First-principles data

| Formula | Symmetry | Method | Energy of formation [eV/atom] |
|---|---|---|---|
| LaSc3Te6 | P21/m | r2SCAN+rVV10 | -1.53 |